{"compound": "CaPd2GaGe", "space_group": "P4/nmm", "system": "neutral Ge-on-Pd antisite (4-fold site), 30-atom cell", "method": "HSE06", "density of states within about 0.4 eV of the Fermi level [states/eV per atom]": 0.395}
{"compound": "SnGe₅", "space_group": "C222₁", "method": "PBEsol+D3(BJ)", "density of states within about 0.4 eV of the Fermi level [states/eV per atom]": 0.063}
{"compound": "SrRh₂", "space_group": "P6₃/mmc", "system": "silver substituting for rhodium (AgRh) (site 1 of 2), doped with 12.5% silver", "method": "r²SCAN", "density of states within about 0.4 eV of the Fermi level [states/eV per atom]": 0.939}
{"compound": "CaTi₂O₄", "space_group": "Cmcm", "system": "sodium substituting for titanium (NaTi), sublattice concentration 1/12", "method": "HSE06", "density of states within about 0.4 eV of the Fermi level [states/eV per atom]": 0.093}
{"compound": "Y₈GeSe₃S₃", "space_group": "R-3m", "system": "neutral carbon at an interstitial site (Cᵢ), 30-site supercell", "method": "r²SCAN", "density of states within about 0.4 eV of the Fermi level [states/eV per atom]": 0.369}
{"compound": "Sr₂Ir₄GeSb₃", "space_group": "P-4m2", "system": "neutral germanium on the iridium site (GeIr) (site 3 of 3), 30-site supercell", "method": "PBEsol", "density of states within about 0.4 eV of the Fermi level [states/eV per atom]": 0.530}
{"compound": "Mg₃Au₂Zn", "space_group": "P4/mmm", "system": "neutral gold vacancy (VAu), 24-site supercell", "method": "r²SCAN", "density of states within about 0.4 eV of the Fermi level [states/eV per atom]": 0.280}
{"compound": "Ti₂MoGe₂Si₄", "space_group": "C222", "system": "tin substituting for germanium (SnGe), sublattice concentration 1/8", "method": "r²SCAN", "density of states within about 0.4 eV of the Fermi level [states/eV per atom]": 0.312}